We ran r²SCAN on a neutral Fe vacancy in Sm2FeIr3 (space group R-3m) (remark: 4f moments left out) and found that its vacancy-induced change in total magnetic moment is 3.03 Bohr magnetons.